compound  system  theory  remark  ε(+1/0) − E_VBM (monolayer WS2) [eV]
an O vacancy near the interface of amorphous HfO2 on monolayer WS2  4.2 Å into the amorphous HfO2 from interface 1, at a site bonded to 3 Hf  HISS  one site in one model; one charge is only metastable; the same calculation in HSE06 missed its lab check  2.45